Compound & Space group & Theory & Remark & Result \\
\hline
Na5CuSbAs & R3m & mBJ & - & hole effective mass (harmonic mean over directions) 0.686 mₑ \\
rhombohedral Br$_{6}$PtRa & R-3m & DFT (r2SCAN) & - & hole effective mass (harmonic mean over directions) 1.320 mₑ \\
tetragonal F$_{4}$Fr$_{2}$H$_{2}$InK & I4/mmm & DFT-PBEsol & doubtful & hole effective mass (harmonic mean over directions) 6.236 mₑ \\
orthorhombic H$_{2}$KPdRb & Cmcm & EV93 & - & hole effective mass (harmonic mean over directions) 1.596 mₑ \\
rhombohedral ordered YIn$_{0.5}$Al$_{0.5}$S$_{3}$ & R3 & TM & - & hole effective mass (harmonic mean over directions) 0.533 mₑ \\
hexagonal CCaFLiO$_{3}$ & P-6m2 & DFT (r2SCAN) & doubtful & hole effective mass (harmonic mean over directions) 1.409 mₑ \\
cubic LiRhSnTi & F-43m & TASK & - & hole effective mass (harmonic mean over directions) 0.859 mₑ \\
rhombohedral Ag$_{2}$Cl$_{6}$PbSn & R3 & r2SCAN+SOC & doubtful & hole effective mass (harmonic mean over directions) 1.745 mₑ \\
Ca2C3 & C2/m & DFT-PBEsol & - & hole effective mass (harmonic mean over directions) 0.826 mₑ; G$_{Hill}$ 43.33 GPa; aggregate Young's modulus Y (VRH) 111.3 GPa; Poisson's ratio ν$_{H}$ in the Hill approximation 0.284; speed of sound (longitudinal, polycrystalline) 7.274 km/s \\
rhombohedral HfS$_{3}$Zn & R-3c & hybrid DFT (HSE06) & - & hole effective mass (harmonic mean over directions) 0.396 mₑ; G$_{Hill}$ 41.23 GPa; aggregate Young's modulus Y (VRH) 107.9 GPa; Γ-point frequency of the computational cell's topmost phonon branch 396.4 cm-1; Poisson's ratio ν$_{H}$ in the Hill approximation 0.309; speed of sound (longitudinal, polycrystalline) 5.264 km/s \\
NiMoF6 & R-3 & DFT (r2SCAN) & - & hole effective mass (harmonic mean over directions) 4.930 mₑ; max. atomic spin moment m$_{s}$ 1.732 μB \\
cubic IrKRb2Br6 & Fm-3m & AM05 & - & hole effective mass (harmonic mean over directions) 2.434 mₑ; second-order elastic constant C$_{11}$ 35.10 GPa; second-order elastic constant C$_{12}$ 4.88 GPa; second-order elastic constant C$_{44}$ -1.53 GPa; Γ-point frequency of the computational cell's topmost phonon branch 226.2 cm-1 \\
orthorhombic Br$_{3}$FI$_{4}$ & Imm2 & PBEsol+D3 & doubtful: it relaxed to a cell whose proportions differ from the given one's by over 8% & hole effective mass (harmonic mean over directions) 1.108 mₑ; G$_{Hill}$ 10.73 GPa; aggregate Young's modulus Y (VRH) 27.85 GPa; Γ-point frequency of the computational cell's topmost phonon branch 309.0 cm-1; Poisson's ratio ν$_{H}$ in the Hill approximation 0.298 \\
rhombohedral AsClSe & R3m & MGGAC & - & hole effective mass (harmonic mean over directions) 1.044 mₑ \\
rhombohedral HfMgO$_{6}$Sc$_{2}$ & R3 & mBEEF & doubtful & hole effective mass (harmonic mean over directions) 4.239 mₑ \\
trigonal CsF$_{6}$RbSe & P3m1 & OFR2 & doubtful & hole effective mass (harmonic mean over directions) 6.251 mₑ \\
monoclinic AgSe$_{2}$Y & C2 & EV93 & - & hole effective mass (harmonic mean over directions) 0.545 mₑ \\
monoclinic CdO$_{5}$SiSn & C2/c & optB88-vdW & doubtful & hole effective mass (harmonic mean over directions) 2.761 mₑ \\
ScPdAs & F-43m & mBEEF & - & hole effective mass (harmonic mean over directions) 0.181 mₑ \\
monoclinic HfLi$_{2}$MgSe$_{4}$ & P2/m & r2SCAN+rVV10 & - & hole effective mass (harmonic mean over directions) 0.424 mₑ \\
tetragonal C$_{5}$Si$_{3}$Ti$_{2}$ & I-4m2 & DFT-PBEsol & doubtful: the gap is so narrow that the bands may be inverted & hole effective mass (harmonic mean over directions) 0.678 mₑ \\
Be2HgZnTe4 & P3m1 & PBEsol+D3(BJ) & - & hole effective mass (harmonic mean over directions) 0.226 mₑ \\
BaSrTiSe4 & P21/m & DFT (LDA) & doubtful & hole effective mass (harmonic mean over directions) 0.687 mₑ \\
monoclinic ScSe$_{3}$Y & P2$_{1}$/m & GLLB-SC & - & hole effective mass (harmonic mean over directions) 0.626 mₑ \\
rhombohedral Cs$_{3}$PS$_{3}$ & R3m & DFT-PBEsol & - & hole effective mass (harmonic mean over directions) 2.221 mₑ \\
monoclinic ordered PbS$_{0.2}$Se$_{0.8}$ & C2/m & r2SCAN+rVV10 & doubtful & hole effective mass (harmonic mean over directions) 0.128 mₑ \\
Ba2ZnSeO6 & Fm-3m & hybrid DFT (HSE06) & doubtful & hole effective mass (harmonic mean over directions) 1.430 mₑ \\
triclinic ordered P$_{2}$Se$_{0.5}$S$_{0.5}$ & P-1 & rVV10 & doubtful: the gap is so narrow that the bands may be inverted & hole effective mass (harmonic mean over directions) 0.581 mₑ \\
trigonal HfSSe$_{5}$Zr$_{2}$ & P3m1 & rVV10 & - & hole effective mass (harmonic mean over directions) 0.264 mₑ \\
orthorhombic Mg$_{2}$NiO$_{3}$ & Immm & r2SCAN+rVV10 & doubtful & hole effective mass (harmonic mean over directions) 2.073 mₑ \\
trigonal O$_{6}$Pd$_{2}$Zr & P-31m & DFT-PBEsol & - & hole effective mass (harmonic mean over directions) 1.374 mₑ; G$_{Hill}$ 88.16 GPa; aggregate Young's modulus Y (VRH) 232.5 GPa; second-order elastic constant C$_{11}$ 348.2 GPa; second-order elastic constant C$_{12}$ 175.8 GPa \\
Ag2HgZrS2TeSe & P1 & DFT (r2SCAN) & - & hole effective mass (harmonic mean over directions) 0.748 mₑ \\